First-principles data

[r2SCAN with the coupling to phonons] GeSc₂Se in R3̄m, No. 166: Sommerfeld coefficient γ (r2SCAN, SOC-corrected where applicable) = 1.57 mJ/(mol K²)
[r2SCAN with the coupling to phonons] Al₃Sc₄Zn in Im3̄m, No. 229, spin-orbit: if heavy: Sommerfeld coefficient γ (r2SCAN, SOC-corrected where applicable) = 9.38 mJ/(mol K²)
[r2SCAN with the coupling to phonons] Ni₃RuSi₂ in Pmc2₁, No. 26: Sommerfeld coefficient γ (r2SCAN, SOC-corrected where applicable) = 6.33 mJ/(mol K²)
[Eliashberg theory (on r2SCAN's linear response, with PBEsol's spin-orbit correction)] Ta₃Te₂ in I4/mmm, No. 139: Sommerfeld coefficient γ (r2SCAN, SOC-corrected where applicable) = 9.43 mJ/(mol K²), superconducting transition temperature from anisotropic Eliashberg theory in r2SCAN, including any correction for spin-orbit coupling = 1.7 K, λ = 0.55, isotropic Eliashberg Tc = 1.4 K, r2SCAN London penetration depth λL in the clean limit, including any SOC correction = 63 nm, clean-limit coherence length (r2SCAN, with any SOC correction) = 319 nm